Simulation summary

Formula; Case; Functional; Remark; Result
TiF4 adsorbate on a clean NiSi(010) substrate, space group Pnma (No. 62, standard setting), b shortest; 0.89 intact molecules per nm²; r2SCAN+rVV10; "partly dissociated, with a bond stretched by over 18%; the thin slab distorts; the surface is metastable, as it has a lower form"; "shortest Ti-Si bond length between adsorbate and surface 2.56 Å; shortest F-Ni bond length between adsorbate and surface 2.02 Å; shortest F-Si bond length between adsorbate and surface 1.71 Å; largest change in Ti-F bond length on adsorption 0.414 Å"
adsorbed TiCl on the Si-terminated (111) surface of C54-phase TiSi2 at a preadsorbed Si coverage of 8.8 atoms nm⁻²; 1.36 nm² surface supercell; rev-vdW-DF2; -; "minimum adsorbate–surface Ti–Si distance 2.47 Å; minimum Ti-Ti bond length between adsorbate and surface 3.21 Å; Ti–Cl bond distance in the adsorbate 2.22 Å"
Ti(cyclo[CCHCHCHCH])Cl3 adsorbed on Si-terminated TiSi(210) (axes b < c < a); -; rev-vdW-DF2; a bond is so stretched that an adsorbate may be little more than its pieces; "minimum adsorbate–surface Ti–Si distance 2.46 Å; minimum Ti-Ti bond length between adsorbate and surface 2.94 Å; minimum adsorbate–surface C–Si distance 1.91 Å; minimum adsorbate–surface C–Ti distance 2.35 Å; minimum adsorbate–surface Cl–Ti distance 2.48 Å; longest C–C bond in the adsorbed species 1.45 Å"